Simulation summary

hexagonal Li3P, -2% isotropic strain within the (0001) plane | DFT-PBEsol | elastic strain energy: 5.326 meV atom⁻¹ | average in-plane normal stress (+ tensile, − compressive): -2.774 GPa
alpha-Sn, -3% isotropic strain within the (001) plane | GFN1-xTB (tight binding) | elastic strain energy: 11.48 meV atom⁻¹ | average in-plane normal stress (+ tensile, − compressive): -1.742 GPa
In in I4/mmm, +2% uniaxial strain along [100] | PET-OMAD-S (machine-learned potential) (remark: doubtful) | elastic strain energy: 0.357 meV atom⁻¹ | uniaxial stress (tension positive): 0.233 GPa
face-centered cubic Au, -2% isotropic strain within the (001) plane | DFT-PBEsol (remark: doubtful) | elastic strain energy: 3.004 meV atom⁻¹